Simulation summary

amorphous gallium zinc oxide with an atomic Ga:Zn ratio of 2:1, O atom (bonded to 2 Ga and 2 Zn; 3.14 Å from the defect) at interstitial H (charge -1; as H on metal; nearest metals Zn at 1.6 Å, Zn at 1.7 Å, Zn at 2.8 Å, Ga at 3.0 Å and Zn at 3.1 Å) by LAK on r2SCAN geometries (remark: such values missed their lab check; a learned potential made the glass; usually not the lowest form at this charge) → oxygen-17 quadrupolar coupling C_Q 2.46 MHz